DFT results

Crystal, Symmetry, Theory, ΔH_mix relative to Ba₂SnO₄ (I4/mmm) and Sr₂SnO₄ (I4/mmm) [meV/atom]
BaSrSnO4, Cmcm, PBEsol, 10.97